PBEsol ΔSCF on r2SCAN+rVV10 geometries run on low-cristobalite SiO2 (101) facet terminated by single silanols at 4.9/nm², C atom (in C12H31AlN3; bonded to 3 H and C; 1.8 Å above the adsorbate-free surface's top heavy atom; one of 3 alike) of reacted Al(NEt2)3 (turned into C12H31AlN3 (with H from the slab, on O)), adsorption density 0.61 nm⁻² (remark: not checked against measurements; other products may be lower) finished: core-level C 1s binding-energy shift (relative to C bonded to 3 H and C in gaseous Al(NEt2)3) = 0.40 eV